First-principles data

crystal, symmetry, functional, heat of formation [eV atom⁻¹]
CdLi2SiTe4, "I-42m, tetragonal", r2SCAN, -0.63